{"compound": "Mg5Ag4Cu", "space_group": "P4/mmm", "system": "(110) surface, 9.1 Å film", "method": "HSE12s", "remark": "doubtful: it includes the strain energy of another functional's geometry", "surface formation energy [J m⁻²]": 0.90}
{"compound": "HfTe3Ti2", "space_group": "P-62c", "method": "r2SCAN+rVV10+SOC", "average volume per atom [A^3/atom]": 21.8}
{"compound": "Ba2SrIn2As4", "space_group": "C2/m", "system": "(010) surface, 8.7 Å film", "method": "PBEsol", "surface formation energy [J m⁻²]": 0.70}
{"compound": "CaIr2Si", "space_group": "I41/amd", "system": "neutral silicon-site vacancy, 32-atom supercell, referenced to the pure elements", "method": "MACE-MPA-0 (machine-learned potential)", "defect formation enthalpy ΔHf [eV]": 4.04}
{"compound": "BaIn4O8Sr", "space_group": "Pm", "method": "r2SCAN", "ΔHf [eV/atom]": -2.20}
{"compound": "Ag4Ga3InLa2", "space_group": "P-4m2", "system": "tin-on-indium substitution, 1 out of 4", "method": "r2SCAN", "electronic DOS in a window of about ±0.4 eV centered on the Fermi energy [states/eV per atom]": 0.546}
{"compound": "MoTe8V2W", "space_group": "P3m1", "system": "neutral molybdenum-site vacancy, 48-atom supercell, referenced to the pure elements", "method": "rVV10", "remark": "doubtful: the cell isn't fully relaxed", "defect formation enthalpy ΔHf [eV]": 2.63}
{"compound": "AlC2Mn4Sn", "space_group": "P-6m2", "method": "PBEsol", "remark": "not the ground state", "electronic DOS in a window of about ±0.2 eV centered on the Fermi energy [states/eV per atom]": 0.674, "spin polarisation of the electronic states near the Fermi level [%]": -24.23, "shear modulus (VRH average) [GPa]": 88.24, "modulus of elasticity (Hill average) [GPa]": 225.0, "elastic modulus C11 [GPa]": 291.8, "elastic modulus C12 [GPa]": 114.4}
{"compound": "AuCsSe2Zn", "space_group": "C2/m", "system": "neutral zinc-site vacancy, 30-site supercell", "method": "PBEsol", "remark": "doubtful: the moment doesn't fit the electron count, so bands are partly filled on this k-mesh", "M_tot per cell [μ_B]": 1.333, "maximum site-projected spin moment [μ_B]": 0.158}
{"compound": "Mg2PdBi", "space_group": "P4/mmm", "system": "Ag substituting for Mg, 1 in 16", "method": "r2SCAN+SOC", "remark": "doubtful: it includes the strain energy of another functional's geometry", "substitution energy E_sub [eV]": 0.67}
{"compound": "Ca2Pt3Sb", "space_group": "R-3m", "system": "neutral Sb-on-Ca antisite, 24-atom cell, from the pure elements", "method": "MS1", "remark": "doubtful: it includes the strain energy of another functional's geometry", "defect formation enthalpy ΔHf [eV]": 1.73}
{"compound": "BrI3Mg2", "space_group": "Pm", "system": "nanosheet, thickness of 3 layers", "method": "r2SCAN+rVV10", "energy of cleavage [J m⁻²]": 0.19}
{"compound": "Ir3Y2Zr(10-10) slab", "space_group": "P63/mmc", "system": "4.9 Å thin film", "method": "HSEsol", "remark": "doubtful: it includes the strain energy of another functional's geometry", "surface formation energy [J m⁻²]": 2.05}
{"compound": "BaSrPt", "space_group": "F-43m", "system": "Pd substituting for Pt, 1 in 8", "method": "r2SCAN", "substitution energy E_sub [eV]": 0.82}
{"compound": "Ge3Si(1 0 0) slab", "space_group": "P21/m", "system": "H-capped slab of thickness 13.7 Å", "method": "HSEsol", "EA [eV]": 3.41}
{"compound": "TiS3", "space_group": "P21/m", "system": "Bi substituting for Ti, 1 in 8", "method": "rVV10", "remark": "doubtful", "M_tot per cell [μ_B]": 0.392, "maximum site-projected spin moment [μ_B]": 0.030}